{"formula": "Sc4InSeS2", "sg": "No. 10", "xc": "SevenNet-l3i5 (machine-learned potential)", "remark": "without LO-TO splitting", "highest optical phonon frequency at Γ [cm⁻¹]": 353}
{"formula": "C6Al2Cl10N2Te4", "sg": "P-1", "xc": "PET-MAD-S 1.6+D3(BJ) (machine-learned potential)", "volume per atom [Å³/atom]": 24.9}
{"formula": "FeCoCd", "sg": "P63/mmc", "xc": "TM", "net magnetization [μB/atom]": 1.38}
{"formula": "YV2O6", "sg": "No. 162", "xc": "PBEsol", "formation enthalpy [eV per atom]": -2.80}
{"formula": "Sr2FeAsO6", "sg": "No. 87", "case": "AFM, alternating (101) planes", "xc": "PBEsol", "strong-absorption onset (α = 10 μm⁻¹) [eV]": 1.725, "reflectivity at 589 nm [%]": 31.36, "n at 589 nm": 2.847, "k at 589 nm": 1.338, "n at 193 nm": 2.086, "k at 193 nm": 0.291}
{"formula": "Cd2MnPN4", "sg": "No. 42", "xc": "MACE-MPA-0 (machine-learned potential)", "Hill-averaged shear modulus G_H [GPa]": 44.95, "Young's modulus (Voigt–Reuss–Hill average) [GPa]": 122.8, "ω_max(Γ) of the simulation cell [cm⁻¹]": 762.8, "Poisson's ratio ν_H in the Hill approximation": 0.367, "polycrystalline longitudinal sound velocity [km s⁻¹]": 6.006, "v_t (polycrystal) [km s⁻¹]": 2.756}
{"formula": "BaIn6Si2", "sg": "No. 123", "case": "keeping the BaIn6Al2 lattice", "xc": "LDA", "DOS within ~0.2 eV of E_F [states/eV per atom]": 0.492}
{"formula": "Nb2FeIr3", "sg": "Cmmm", "xc": "PET-OMat-S (machine-learned potential)", "formation enthalpy [eV per atom]": -0.45}
{"formula": "NbSi4C5", "sg": "R3m", "xc": "MACE-MPA-0 (machine-learned potential)", "C44 [GPa]": 78.14, "Poisson's ratio ν_H in the Hill approximation": 0.261, "polycrystalline longitudinal sound velocity [km s⁻¹]": 9.017, "v_t (polycrystal) [km s⁻¹]": 5.128, "elastic-constant Debye temperature T_D [K]": 755.5}
{"formula": "Rb2HgF6", "sg": "No. 225", "case": "uniaxial strain ε = -1.6% along [001]", "xc": "PET-OMat-S (machine-learned potential)", "strain energy [meV atom⁻¹]": 0.220, "applied uniaxial stress (σ > 0 for tension) [GPa]": -0.218}
{"formula": "ordered Ta0.5Nb0.5NiSi", "sg": "No. 31", "case": "at a pressure of 4 GPa", "xc": "HISS", "DOS within ~0.4 eV of E_F [states/eV per atom]": 0.354}
{"formula": "calcium indium sulfide", "sg": "No. 97", "xc": "G0W0+BSE", "589 nm refractive index with excitonic contributions included": 2.514}
{"formula": "LaZnAl", "sg": "No. 186", "xc": "rMS-RPBEl", "DOS within ~0.2 eV of E_F [states/eV per atom]": 0.212}
{"formula": "BaBiSbO6", "sg": "No. 149", "xc": "HSE06", "calculated band gap E_g [eV]": 3.43}
{"formula": "CsOsF6", "sg": "R-3m", "case": "+1% uniaxial strain along [1-100]", "xc": "PBEsol", "maximum site-projected spin moment [μB]": 2.074}
{"formula": "germanium selenide", "sg": "No. 139", "xc": "vdW-DF2", "calculated band gap E_g [eV]": 0.71, "experiment": "GeSe (orthorhombic, Pnma): band gap 1.16 eV"}
{"formula": "MnLi4Au", "sg": "No. 65", "xc": "HSE03", "remark": "not the ground state", "calculated band gap E_g [eV]": 0.00}
{"formula": "BaSrO4", "sg": "C2/m", "case": "at 16 GPa", "xc": "GW (G₀W₀@HSE06)", "calculated band gap E_g [eV]": 4.99}
{"formula": "PbHg2Zn3Se6", "sg": "No. 25", "xc": "vdW-DF-cx", "remark": "doubtful: it includes the strain energy of another functional's geometry", "formation enthalpy [eV per atom]": -0.40}
{"formula": "LiMnBi", "sg": "No. 129", "case": "keeping the LiMnSb lattice", "xc": "PBEsol", "DOS within ~0.2 eV of E_F [states/eV per atom]": 0.709, "spin polarisation of the electronic states near the Fermi level [%]": -33.80, "maximum site-projected spin moment [μB]": 3.641, "orbital magnetic moment μ_L of the most magnetic species [μB]": 0.096}
{"formula": "PtZn2Ge", "sg": "No. 194", "xc": "r2SCAN+rVV10", "remark": "doubtful: it includes the strain energy of another functional's geometry", "formation enthalpy [eV per atom]": -0.27}
{"formula": "Ti2NbMn3", "sg": "No. 123", "xc": "r2SCAN", "formation enthalpy [eV per atom]": -0.04}
{"formula": "Sr3PtAl2InGe2", "sg": "No. 38", "xc": "rMS-RPBEl", "DOS within ~0.2 eV of E_F [states/eV per atom]": 0.399}
{"formula": "Pd2In3", "sg": "No. 164", "case": "-3% (10-10) biaxial strain", "xc": "r2SCAN", "volume per atom [Å³/atom]": 19.5}